Simulation summary

Q: What does r2SCAN+rVV10 give for Ru(0001) on SiO2(0001) (quartz structure) (remark: this method failed a lab check: a work of adhesion's change between two substrates)?
A: The ideal work of separation is 0.34 J/m^2, the work of adhesion (limited to the metal's work of cohesion) is 0.34 J/m^2 and the wetting angle is 154 deg.